According to DFT (r2SCAN), Cr8MgGa (space group P-1) has a Ga–neighbour distance averaged over the 14 closest atoms of 2.688 Å.
According to DFT (r2SCAN), AlCo4GaGeIn (space group Pmm2, #25) has a Ga–neighbour distance averaged over the 14 closest atoms of 2.657 Å.